Within scalar-relativistic ωB97M-V, the nitrogen–magnesium neutral-atom pair in isolation (collision: head-on, energy: CM frame, electronic state: lowest found) (remark: not checked against measurements) is found to have a minimum internuclear distance at a collision energy of 1000 eV of 0.2884 Å and a minimum internuclear distance at a collision energy of 3000 eV of 0.1602 Å.

the hydrogen–cesium neutral-atom pair in isolation (collision: head-on, energy: CM frame, electronic state: lowest found) was studied in scalar-relativistic MP2 (remark: not checked against measurements), where its minimum internuclear distance at a collision energy of 1 eV equals 1.619 Å, its minimum internuclear distance at a collision energy of 3 eV equals 1.444 Å, its minimum internuclear distance at a collision energy of 10 eV equals 1.148 Å, its minimum internuclear distance at a collision energy of 30 eV equals 0.857 Å, its minimum internuclear distance at a collision energy of 100 eV equals 0.580 Å and its minimum internuclear distance at a collision energy of 300 eV equals 0.3732 Å.

Within scalar-relativistic ωB97M-V, a pair of neutral Y atoms in vacuum (collision: head-on, energy: CM frame, electronic state: lowest found) (remark: not checked against measurements) is found to have a minimum internuclear distance at a collision energy of 1000 eV of 0.644 Å and a minimum internuclear distance at a collision energy of 3000 eV of 0.4621 Å.

the xenon–osmium neutral-atom pair in isolation (collision: head-on, energy: CM frame, electronic state: lowest found) was studied in scalar-relativistic LDA (remark: not checked against measurements; lacks spin-orbit coupling, which matters here), where its minimum internuclear distance at a collision energy of 1 eV equals 2.164 Å, its minimum internuclear distance at a collision energy of 3 eV equals 2.015 Å, its minimum internuclear distance at a collision energy of 10 eV equals 1.792 Å, its minimum internuclear distance at a collision energy of 30 eV equals 1.549 Å and its minimum internuclear distance at a collision energy of 100 eV equals 1.272 Å.

the beryllium–chlorine neutral-atom pair in isolation (collision: head-on, energy: CM frame, electronic state: lowest found) was studied in scalar-relativistic PBE0 (remark: not checked against measurements), where its minimum internuclear distance at a collision energy of 1 eV equals 1.308 Å, its minimum internuclear distance at a collision energy of 3 eV equals 1.253 Å, its minimum internuclear distance at a collision energy of 10 eV equals 1.127 Å, its minimum internuclear distance at a collision energy of 30 eV equals 0.940 Å, its minimum internuclear distance at a collision energy of 100 eV equals 0.658 Å and its minimum internuclear distance at a collision energy of 300 eV equals 0.4411 Å.

the arsenic–rhenium neutral-atom pair in isolation (collision: head-on, energy: CM frame, electronic state: lowest found) was studied in scalar-relativistic CCSD(T) (remark: not checked against measurements), where its minimum internuclear distance at a collision energy of 1000 eV equals 0.671 Å.

Within scalar-relativistic PBE0, the vanadium–iodine neutral-atom pair in isolation (collision: head-on, energy: CM frame, electronic state: lowest found) (remark: not checked against measurements) is found to have a minimum internuclear distance at a collision energy of 1 eV of 1.935 Å, a minimum internuclear distance at a collision energy of 3 eV of 1.852 Å, a minimum internuclear distance at a collision energy of 10 eV of 1.672 Å, a minimum internuclear distance at a collision energy of 30 eV of 1.434 Å, a minimum internuclear distance at a collision energy of 100 eV of 1.137 Å and a minimum internuclear distance at a collision energy of 300 eV of 0.870 Å.

the selenium–gold neutral-atom pair in isolation (collision: head-on, energy: CM frame, electronic state: lowest found) was studied in scalar-relativistic Hartree-Fock (remark: not checked against measurements), where its minimum internuclear distance at a collision energy of 1 eV equals 1.972 Å, its minimum internuclear distance at a collision energy of 3 eV equals 1.854 Å, its minimum internuclear distance at a collision energy of 10 eV equals 1.656 Å, its minimum internuclear distance at a collision energy of 30 eV equals 1.432 Å, its minimum internuclear distance at a collision energy of 100 eV equals 1.171 Å and its minimum internuclear distance at a collision energy of 300 eV equals 0.937 Å.